Task: estimate the DFT (LDA) result for monolayer GeSe (SnS type) (ε_zigzag = +2%, armchair axis fixed, relaxed from a polar configuration) (remark: not checked against measurements).
Answer: lattice constant along the armchair axis 4.026 Å, lattice constant along the zigzag axis 3.991 Å, thickness between its outer atomic planes 2.61 Å, polar displacement of the metals along the armchair axis 0.247 Å, in-plane 2D polarization 276 pC/m and effective charge of a metal atom over its polar displacement 5.6 e

Task: estimate the DFT-PBEsol result for SnS-structured SnS in the monolayer limit (under +4% uniaxial strain along the armchair direction, zigzag lattice constant fixed, relaxed from a polar initial structure) (remark: not checked against measurements).
Answer: lattice constant along the armchair axis 4.251 Å, lattice constant along the zigzag axis 4.045 Å, thickness between its outer atomic planes 2.79 Å, polar displacement of the metals along the armchair axis 0.298 Å, in-plane 2D polarization 255 pC/m and effective charge of a metal atom over its polar displacement 4.6 e

Q: What does r2SCAN+rVV10 give for monolayer GeS (SnS type) (under +4% uniaxial strain along the armchair direction, zigzag lattice constant fixed, relaxed from a polar initial structure) (remark: not checked against measurements)?
A: The lattice constant along the armchair axis is 4.780 Å, the lattice constant along the zigzag axis is 3.535 Å, the thickness between its outer atomic planes is 2.59 Å, the polar displacement of the metals along the armchair axis is 0.782 Å, the in-plane 2D polarization is 562 pC/m and the effective charge of a metal atom over its polar displacement is 3.8 e.

Q: What does DFT-PBEsol give for an SnS-type monolayer of SnSe (at +4% strain along the zigzag axis with the other axis held, relaxed from a polar start) (remark: not checked against measurements; the polar form is unstable; another form is lower than the polar one)?
A: The lattice constant along the armchair axis is 4.236 Å, the lattice constant along the zigzag axis is 4.407 Å, the thickness between its outer atomic planes is 2.68 Å, the polar displacement of the metals along the armchair axis is 0.133 Å, the in-plane 2D polarization is 112 pC/m and the effective charge of a metal atom over its polar displacement is 4.9 e.

Q: What does DFT-r2SCAN give for monolayer SnTe (SnS type) (under -2% uniaxial strain along the armchair direction, zigzag lattice constant fixed, relaxed from a polar initial structure) (remark: not checked against measurements)?
A: The lattice constant along the armchair axis is 4.596 Å, the lattice constant along the zigzag axis is 4.505 Å, the thickness between its outer atomic planes is 3.05 Å, the polar displacement of the metals along the armchair axis is 0.219 Å, the in-plane 2D polarization is 222 pC/m and the effective charge of a metal atom over its polar displacement is 6.5 e.